Computed values

At the DFT-LDA level, Ag2CdGeSe2Te2 in Fmm2 (remark: doubtful: it includes the strain energy of another functional's geometry) shows an enthalpy of formation of -0.12 eV per atom.

At the DFT-LDA level, Zr4CO3 in P2/m (remark: doubtful: it includes the strain energy of another functional's geometry) shows an enthalpy of formation of -2.45 eV per atom.

At the r²SCAN level, AgCuHfSe3 in Cmcm shows an enthalpy of formation of -0.80 eV per atom.

According to GGA-PBEsol, Mn2Fe3 in Fmmm has an enthalpy of formation of 0.05 eV per atom.

According to DFT-LDA, BaSr2H3O3Br3 in R3 has an enthalpy of formation of -2.42 eV per atom.

At the HSE level, RhPt3 in Pmmm (remark: doubtful: it includes the strain energy of another functional's geometry) shows an enthalpy of formation of -0.01 eV per atom.

At the r²SCAN level, CoPd2Si6 in P-3m1 shows an enthalpy of formation of -0.25 eV per atom.

At the BEEF-vdW level, CaH2CdO2Cl2 in P3m1 shows an enthalpy of formation of -1.68 eV per atom.

At the SevenNet-0 (machine-learned potential) level, SrRuP in P4/nmm shows an enthalpy of formation of -0.90 eV per atom.

At the DFT-LDA level, LaGaAl in P-6m2 shows an enthalpy of formation of -0.64 eV per atom.

According to r²SCAN, AgCuAsO4 in I-4 has an enthalpy of formation of -0.92 eV per atom.

At the HSE level, Ti5C2N3 in P-6m2 shows an enthalpy of formation of -0.98 eV per atom.